Compound & System & Method & Result \\
\hline
initially clean Al(111) with 10.9 O atoms added per nm² & recoil ejection of O from the surface, O atom 0.02 Å below the topmost atom, with 3 O-Al bonds to the surface, 10.81 eV recoil along the outward surface normal, 0.83 nm² cell, 0 K, single trajectory & r2SCAN molecular dynamics & local moment μ_O (within atomic spheres, t = 4.82 fs) 0.00 μ_B; local moment μ_O (within atomic spheres, t = 10.29 fs) 0.00 μ_B; local moment μ_O (within atomic spheres, t = 15.91 fs) 0.59 μ_B; local moment μ_O (within atomic spheres, t = 24.4 fs) 0.99 μ_B; local moment μ_O (within atomic spheres, t = 34.61 fs) 1.14 μ_B; local moment μ_O (within atomic spheres, t = 44.48 fs) 1.23 μ_B \\
rearranged form of fluorinated β-Ga2O3(010), with terminal F and bridging F & recoil ejection of O from the surface, kick 25° from the outward normal at a random open azimuth to the O atom with 3 O-Ga bonds to the surface, 1.75 Å below the highest atom, 1.37 nm² cell at 0 K, single trajectory after a 10.05 eV recoil & r2SCAN molecular dynamics & local moment μ_O (within atomic spheres, t = 5.84 fs) 0.00 μ_B; local moment μ_O (within atomic spheres, t = 11.61 fs) 0.00 μ_B; local moment μ_O (within atomic spheres, t = 19.47 fs) 0.42 μ_B; local moment μ_O (within atomic spheres, t = 30.79 fs) 1.29 μ_B; local moment μ_O (within atomic spheres, t = 42.23 fs) 1.42 μ_B; local moment μ_O (within atomic spheres, t = 58.51 fs) 1.52 μ_B \\
rearranged form of bare monoclinic HfO2(001) & recoil ejection of O from the surface, kick along the outward normal to the O atom, which has 4 O-Hf bonds to the surface and lies 2.13 Å below the highest atom, 1.06 nm² cell at 0 K, one trajectory after a recoil of 13.89 eV & r2SCAN molecular dynamics & local moment μ_O (within atomic spheres, t = 4.23 fs) 0.00 μ_B; local moment μ_O (within atomic spheres, t = 8.79 fs) 0.00 μ_B; local moment μ_O (within atomic spheres, t = 12.97 fs) 0.00 μ_B; local moment μ_O (within atomic spheres, t = 18.6 fs) 0.00 μ_B; local moment μ_O (within atomic spheres, t = 25.14 fs) 0.72 μ_B; local moment μ_O (within atomic spheres, t = 31.26 fs) 0.89 μ_B \\